We ran HSE06 on r2SCAN geometries on an O atom (bonded to 2 In and 1 Ga at 1.85 to 2.13 Å) (the lower in coupling of 2 such) in low-density amorphous structure of InGaZnO4 at 5.24 grams per cubic centimetre (defect-free, melt-quenched sample 8) (remark: such values missed their lab check; a learned potential made the glass) and found that its quadrupole coupling C_Q of ¹⁷O is 3.25 MHz. When gaseous Zr(NMe2)2(OH)2 (name: bis(dimethylamido)dihydroxozirconium) is calculated with binary-encounter-Bethe (BEB) theory on Hartree-Fock orbitals with an ωB97M-V threshold (remark: not checked against measurements; Hartree-Fock's electronic state may differ from DFT's), the peak total electron-impact ionization cross section is 23.2 Å² and the electron energy at the peak of the ionization cross section is 80 eV. We ran DFT (PBEsol) on the coincidence interface of B20 CoSi(001) with Ta-terminated WC-type TaN(0001) (8:21 lattice match, 0° rotation, strains of -0.5% and -1.5% in TaN) (remark: not checked against measurements; an idealized interface; the interface was relaxed in a higher electronic state; its electronic or magnetic state is unsure) and found that its work of cleaving inside the CoSi, leaving its interfacial layer attached is 3.52 J/m². We ran rev-vdW-DF2 on the reaction CH3C(CH3)C(CH3)CH3* → CH3C(CH2)C(CH3)CH3* + H* on Ru(10-15) (remark: not checked against measurements) and found that its reaction energy (each species adsorbed separately) is -0.59 eV. When gaseous MoCp(NH2)2⁻ (triplet, anion of: diamido(cyclopentadienyl)molybdenum) is calculated with ωB97X-D3(BJ) (remark: a ground state's spin is unsure), the shortest Mo-C distance (center to ligand) is 2.303 Å, the longest Mo-C distance (center to ligand) is 2.399 Å, the Mo-N distance (center to ligand) is 2.051 Å, the Cp-Mo-N angle is 136 degrees and the N-Mo-N angle is 88 degrees. We ran ωB97M-V//ωB97X-D3(BJ) on the gas-phase dissociation ZnMe(NMe2) → ZnMe + NMe2 (remark: not checked against measurements) and found that its bond dissociation energy at 0 K is 2.95 eV. When the La–vacancy complex (La_Hf–V_O) in baddeleyite-type hafnium dioxide (O sublattice position coordinated by 3 Hf atoms, mean separation 2.08 Å, total spin magnetization 0 μB (charge state +1), 1 μB (charge state 0)) is calculated with HISS (remark: the host also self-traps holes; such values missed their lab check), the emission width at 0 K (hole capture at charge 0) is 0.53 eV. When the unimolecular decomposition of Re(O)H(g) to ReH(g) and O(g) is calculated with PBE0-D3(BJ)//ωB97X-D3(BJ) (remark: not checked against measurements; includes a large, rough spin-orbit shift; a ground state's spin is unsure), the bond dissociation energy at 0 K is 6.32 eV.